Simulation summary

| Compound | Symmetry | System | Method | Density of states within about 0.2 eV of the Fermi level [states/eV per atom] | Mean Fermi velocity [10⁵ m/s] |
|---|---|---|---|---|---|
| 1T-NbS2 | P-3m1 | -1.5% uniaxial strain along [0001], other dimensions held | r2SCAN+rVV10 | 0.596 | 4.574 |